PET-OMAD-S (machine-learned potential) predicts that GaPtHfLi (space group F-43m, No. 216) has a B0 of 140 GPa.
PBEsol predicts that Cd2Zn3SSe4 (space group Cm) has a B0 of 61 GPa.
HSE06 gives Ta2Cr (space group P4/nmm) a B0 of 214 GPa.
PBEsol gives AlNi2Mg (space group P4/mmm, No. 123) a B0 of 122 GPa.
HSE06 gives Al2Sc6CO (space group Fm-3m, No. 225) a B0 of 108 GPa.
HSE06 gives Hf2ZrIn (space group P4/mmm) a B0 of 97 GPa.
PET-MAD-S 1.6 (machine-learned potential) gives Hg3BeMg2Se3Te3 (space group Cm, No. 8) a B0 of 44 GPa.
PET-OMAD-S (machine-learned potential) gives Al4N3P (space group Cm, No. 8) a B0 of 149 GPa.
PET-MAD-S 1.6+D3(BJ) (machine-learned potential) gives BaSrSi (space group F-43m) a B0 of 29 GPa.
MACE-MPA-0 (machine-learned potential) gives Zr3Ga2ScN6 (space group C2/m, No. 12) a B0 of 205 GPa.
PBEsol gives Sr3BeN2O (space group P4/mmm) a B0 of 82 GPa.
PBEsol predicts that SrNiAuGa (space group R3m) has a B0 of 64 GPa.